Simulation summary

* tantalum oxide (Ta<sub>2</sub>O<sub>5</sub>) in Cmmm, (010) surface plane, 19.7 Å film: GGA-PBEsol ionization potential 5.66 eV
* AlB2-type Ga<sub>2</sub>Ca(11-20) in P6/mmm, 6.5 Å film: GGA-PBEsol density of states within about 0.2 eV of the Fermi energy 1.037 states/eV per atom
* IrO2 in Pa-3, (110) surface, 3.4 Å film: GGA-PBEsol specific surface energy 1.96 J/m²
* L12 Pd<sub>3</sub>Ni: PET-OMat-S (machine-learned potential) transverse sound velocity v<sub>t</sub> of the polycrystalline aggregate 2.220 km/s, Debye temperature from elastic constants 306.1 K